When trigonal Ag2Al4CuIr in P3m1, trigonal (+1.5% biaxial strain in the (0001) plane) is calculated with r²SCAN, the electronic DOS in a window of about ±0.2 eV centered on the Fermi energy is 0.227 states/eV per atom, the strain energy E_s is 5.151 meV/atom and the half-trace of the in-plane stress tensor (compression negative) is 3.766 GPa.

When orthorhombic CoMnNi6 in Pmm2, orthorhombic (+0.75% uniaxial strain along [001]) is calculated with PBEsol, the electronic DOS in a window of about ±0.2 eV centered on the Fermi energy is 1.196 states/eV per atom, the spin polarization ratio near the Fermi energy is -54.56 %, the largest local magnetic moment (spin contribution) is 3.031 Bohr magnetons, the strain energy E_s is 0.413 meV/atom and the σ_uniaxial (tensile > 0) is 1.914 GPa.

We ran r2SCAN+SOC on tetragonal MoNbPt6 in P4/mmm, tetragonal and found that its electronic DOS in a window of about ±0.2 eV centered on the Fermi energy is 0.707 states/eV per atom, its largest local magnetic moment (spin contribution) is 1.911 Bohr magnetons and its largest absolute orbital contribution to an atom's magnetic moment is 0.051 Bohr magnetons.

We ran MS2 on hexagonal OTeZr in P6_3mc, hexagonal and found that its electronic DOS in a window of about ±0.2 eV centered on the Fermi energy is 0.234 states/eV per atom.

We ran LDA on tetragonal F2OSb2Sr2Ti2 in I4/mmm, tetragonal and found that its electronic DOS in a window of about ±0.2 eV centered on the Fermi energy is 0.424 states/eV per atom.

We ran SCAN+rVV10 on tetragonal CuPd2Ta in I4/mmm, tetragonal and found that its electronic DOS in a window of about ±0.2 eV centered on the Fermi energy is 0.445 states/eV per atom and its Fermi velocity averaged over the Fermi surface is 2.776 10⁵ m/s.

When monoclinic As3GeInZn in Cm, monoclinic (-3% biaxial strain in the (001) plane) is calculated with PBEsol, the electronic DOS in a window of about ±0.2 eV centered on the Fermi energy is 0.035 states/eV per atom, the strain energy E_s is 15.66 meV/atom and the half-trace of the in-plane stress tensor (compression negative) is -3.478 GPa.

When trigonal Au5Bi2CoGa2 in P3m1, trigonal is calculated with mBEEF, the electronic DOS in a window of about ±0.2 eV centered on the Fermi energy is 0.450 states/eV per atom.

When rhombohedral AuMnO2 in R-3m, rhombohedral is calculated with PBEsol+SOC, the electronic DOS in a window of about ±0.2 eV centered on the Fermi energy is 0.460 states/eV per atom, the largest local magnetic moment (spin contribution) is 3.719 Bohr magnetons and the largest absolute orbital contribution to an atom's magnetic moment is 0.003 Bohr magnetons.

We ran LDA on trigonal SSe3Te2Zr3 in P3m1, trigonal (+2.4% biaxial strain in the (0001) plane) and found that its electronic DOS in a window of about ±0.2 eV centered on the Fermi energy is 0.209 states/eV per atom.

When hexagonal diplatinum silicide (+3.38% shear strain between [0001] and [1-100]) is calculated with SCAN+rVV10, the electronic DOS in a window of about ±0.2 eV centered on the Fermi energy is 0.199 states/eV per atom.

We ran PBEsol on orthorhombic In2SSe2 in Immm, orthorhombic (on the lattice of Sc2SSe2) and found that its electronic DOS in a window of about ±0.2 eV centered on the Fermi energy is 0.224 states/eV per atom.

We ran BLYP on orthorhombic N3OTi4 in Cmmm, orthorhombic (on the lattice of Ti4C3O) and found that its electronic DOS in a window of about ±0.2 eV centered on the Fermi energy is 0.415 states/eV per atom.

We ran r²SCAN on monoclinic ordered CsRbHgP0.5As0.5 in Pm, monoclinic and found that its electronic DOS in a window of about ±0.2 eV centered on the Fermi energy is 0.159 states/eV per atom.

We ran PBEsol on trigonal CdSb2 in P-3m1, trigonal and found that its electronic DOS in a window of about ±0.2 eV centered on the Fermi energy is 0.411 states/eV per atom and its Fermi velocity averaged over the Fermi surface is 8.838 10⁵ m/s.

When Co2PtGeSi2 in P4/mmm (on the lattice of Co2NiGeSi2) is calculated with LDA, the electronic DOS in a window of about ±0.2 eV centered on the Fermi energy is 0.784 states/eV per atom.

When orthorhombic PbTa5 in Cmmm, orthorhombic is calculated with LDA, the electronic DOS in a window of about ±0.2 eV centered on the Fermi energy is 0.754 states/eV per atom.

When KPdF6 in R-3m (-3.6% uniaxial strain along [1-100], other dimensions held) is calculated with PBEsol, the electronic DOS in a window of about ±0.2 eV centered on the Fermi energy is 1.078 states/eV per atom, the strain energy E_s is 3.933 meV/atom and the σ_uniaxial (tensile > 0) is -1.955 GPa.

We ran BLYP+SOC on Sc5Co4Si in P4/mmm and found that its electronic DOS in a window of about ±0.2 eV centered on the Fermi energy is 0.432 states/eV per atom, its largest local magnetic moment (spin contribution) is 0.611 Bohr magnetons and its largest absolute orbital contribution to an atom's magnetic moment is 0.025 Bohr magnetons.

When tetragonal Al3Mo4Nb in P4/mmm, tetragonal (-0.5% biaxial strain in the (100) plane) is calculated with mTASK, the electronic DOS in a window of about ±0.2 eV centered on the Fermi energy is 0.505 states/eV per atom.

We ran HSE12s on TaIrNi2 in P4/mmm (on the lattice of TaCoNi2) and found that its electronic DOS in a window of about ±0.2 eV centered on the Fermi energy is 0.245 states/eV per atom and its largest local magnetic moment (spin contribution) is 0.029 Bohr magnetons.

We ran r²SCAN on orthorhombic CMgSc3 in Cmmm, orthorhombic (on the lattice of MgSc3O) (remark: doubtful: the average over energy may be far from the value at the Fermi level itself, and can even change the other way) and found that its electronic DOS in a window of about ±0.2 eV centered on the Fermi energy is 1.016 states/eV per atom.

We ran PBEsol on Nb2MoCu in P4/mmm and found that its electronic DOS in a window of about ±0.2 eV centered on the Fermi energy is 0.809 states/eV per atom, its Fermi velocity averaged over the Fermi surface is 3.447 10⁵ m/s, its Voigt–Reuss–Hill shear modulus is 71.45 GPa, its polycrystalline Young's modulus (Hill) is 191.7 GPa, its C11 is 316.6 GPa and its C12 is 165.1 GPa.

When cubic BiErPd in F-43m, cubic is calculated with WC, the electronic DOS in a window of about ±0.2 eV centered on the Fermi energy is 6.170 states/eV per atom, the Fermi velocity averaged over the Fermi surface is 0.373 10⁵ m/s, the spin polarization ratio near the Fermi energy is -94.48 % and the largest local magnetic moment (spin contribution) is 2.541 Bohr magnetons.

When orthorhombic Rh5Ta3 in Cmmm, orthorhombic (-1.2% biaxial strain in the (010) plane) is calculated with r²SCAN, the electronic DOS in a window of about ±0.2 eV centered on the Fermi energy is 0.702 states/eV per atom, the strain energy E_s is 5.565 meV/atom and the half-trace of the in-plane stress tensor (compression negative) is -4.848 GPa.

When PtNO2F6 in Cmmm (at 6 GPa) is calculated with rev-vdW-DF2, the electronic DOS in a window of about ±0.2 eV centered on the Fermi energy is 0.650 states/eV per atom, the spin polarization ratio near the Fermi energy is -59.28 % and the largest local magnetic moment (spin contribution) is 0.429 Bohr magnetons.

We ran HSE06 on tetragonal CoNb5W4 in P4/mmm, tetragonal (remark: not the ground state; doubtful) and found that its electronic DOS in a window of about ±0.2 eV centered on the Fermi energy is 0.508 states/eV per atom.

We ran LDA on tetragonal Ni2TaW5 in P-4m2, tetragonal and found that its electronic DOS in a window of about ±0.2 eV centered on the Fermi energy is 1.171 states/eV per atom.

We ran r²SCAN on orthorhombic NiTa5 in Cmmm, orthorhombic and found that its electronic DOS in a window of about ±0.2 eV centered on the Fermi energy is 0.932 states/eV per atom and its relative energy E_rel (reference: P4/mmm structure) is 21.30 meV/atom.

We ran WC on trigonal S2TaTe2Zr in P3m1, trigonal (-3.6% uniaxial strain along [1-100]) and found that its electronic DOS in a window of about ±0.2 eV centered on the Fermi energy is 0.580 states/eV per atom.

We ran r²SCAN on orthorhombic Nb4Ni in Fmmm, orthorhombic and found that its electronic DOS in a window of about ±0.2 eV centered on the Fermi energy is 0.978 states/eV per atom.

We ran SOGGA11 on rhombohedral CrGeMn2S6 in R3, rhombohedral (+4.5% uniaxial strain along [0001]) and found that its electronic DOS in a window of about ±0.2 eV centered on the Fermi energy is 0.490 states/eV per atom, its spin polarization ratio near the Fermi energy is -85.05 % and its largest local magnetic moment (spin contribution) is 2.426 Bohr magnetons.